Computed values

[LAK on r2SCAN geometries] amorphous In-Ga-Zn oxide (In:Ga:Zn = 2:1:3), O atom (of a hydroxyl; neighbours Zn at 2.12 Å (which has 4 O), In at 2.24 Å (6 O), In at 2.26 Å (5 O); H at 1.006 Å; 1.01 Å from the defect) at interstitial H (charge -1; as a hydroxyl; nearest metals Zn at 2.6 Å, Zn at 2.6 Å, In at 2.6 Å, In at 2.8 Å and In at 2.8 Å) (remark: such values missed their lab check; a learned potential made the glass; it may ionize in a larger cell; metals trap two of the electrons, and in HSE06 such forms are almost never as stable as charge +1; includes a lasting rearrangement of the glass): ¹⁷O quadrupole coupling C_Q (eQV_zz/h) = -4.10 MHz, quadrupolar asymmetry parameter ηQ = 0.66
[HSE06 on r2SCAN geometries] amorphous indium-gallium oxide (2:1 In:Ga), O atom (bonded to 3 In and 1 Ga; to 2 In and 1 Ga without the defect; 2.90 Å from the defect) at an O vacancy holding one H (charge +1; as H on metal; the missing O was bonded to 2 In and 2 Ga; nearest metals Ga at 1.8 Å, Ga at 2.6 Å, In at 2.7 Å, Ga at 3.5 Å and Ga at 3.5 Å) (remark: such values missed their lab check; a learned potential made the glass; includes a lasting rearrangement of the glass): ¹⁷O quadrupole coupling C_Q (eQV_zz/h) = 2.75 MHz
[LAK on r2SCAN geometries] amorphous Ga-Zn oxide (Ga:Zn = 1:2), O atom (neighbours Ga at 1.89 Å (which has 4 O), Zn at 1.91 Å (3 O), Zn at 2.08 Å (4 O), Zn at 2.11 Å (4 O); 2.95 Å from the defect) at an O vacancy holding one H (charge +1; as H on metal; the missing O was bonded to 1 Ga and 2 Zn; nearest metals Ga at 1.8 Å, Zn at 1.9 Å, Zn at 2.6 Å, Zn at 3.4 Å and Ga at 3.4 Å) (remark: such values missed their lab check; a learned potential made the glass): ¹⁷O quadrupole coupling C_Q (eQV_zz/h) = 2.08 MHz, quadrupolar asymmetry parameter ηQ = 0.83
[r2SCAN meta-GGA] a-InGaZnO₄ (cooling rate 3 K/ps), O atom (bonded to 3 In and 1 Ga; 3.85 Å from the defect) at an O vacancy holding one H (charge -1; as H on metal; the missing O was bonded to 1 In, 1 Ga and 1 Zn; nearest metals Zn at 1.7 Å, In at 2.0 Å, Ga at 2.6 Å, Ga at 3.4 Å and Ga at 3.6 Å) (remark: such values missed their lab check; a learned potential made the glass; metals trap two of the electrons, and in HSE06 such forms are almost never as stable as charge +1): ¹⁷O quadrupole coupling C_Q (eQV_zz/h) = 1.91 MHz, quadrupolar asymmetry parameter ηQ = 0.27
[r2SCAN with semicore states] amorphous gallium-zinc oxide (5:1 Ga:Zn), O atom (bonded to 3 Ga at 1.82 to 1.93 Å) (the lower in coupling of 2 such), defect-free, melt-quenched sample 3 (remark: such values missed their lab check; a learned potential made the glass; the sign means little, as η is near 1): ¹⁷O quadrupole coupling C_Q (eQV_zz/h) = 4.49 MHz